Simulation summary

Hf2NbC3 [P-3m1] was studied in r²SCAN, where its wavelength (dip in reflectance) equals 660 nm and its reflectance (dip in reflectance) equals 31 %.
Within r²SCAN, Ba2Pd3P [Pmm2] is found to have a wavelength (dip in reflectance) of 660 nm and a reflectance (dip in reflectance) of 42 %.
Within r²SCAN+U, MnPaGe2O8 [I-4m2] is found to have a wavelength (dip in reflectance) of 680 nm and a reflectance (dip in reflectance) of 9 %.
ZrNiRu2B [P4/mmm] was studied in r²SCAN, where its wavelength (dip in reflectance) equals 660 nm and its reflectance (dip in reflectance) equals 50 %.